Calculated properties

* zinc-blende SZn (F-43m, no. 216), vacancy-mediated tin diffusion on the zinc sublattice, path: the lowest for long-range travel, charge 0: PBEsol (remark: a rival form or path lies close; not checked against measurements) migration volume (positive if pressure raises the barrier) 3.7 Å³, slope of the migration barrier with tensile biaxial strain in the (001) plane (minimum over orientations) -42 meV/%, slope of the migration barrier with tensile biaxial strain in the (001) plane (maximum over orientations) 40 meV/%, slope of the migration barrier with tensile strain under uniaxial stress along [110] (minimum over orientations) -22 meV/%, slope of the migration barrier with tensile strain under uniaxial stress along [110] (maximum over orientations) 41 meV/%
* θ-NTa (P-6m2, no. 187), vacancy-mediated palladium diffusion on the tantalum sublattice, path: the lowest for long-range travel within one plane: r2SCAN (remark: a rival form or path lies close; not checked against measurements) migration volume (positive if pressure raises the barrier) 3.1 Å³, slope of the migration barrier with tensile biaxial strain in the (001) plane -151 meV/%, slope of the migration barrier with tensile strain under uniaxial stress along [100] (minimum over orientations) -92 meV/%, slope of the migration barrier with tensile strain under uniaxial stress along [100] (maximum over orientations) 24 meV/%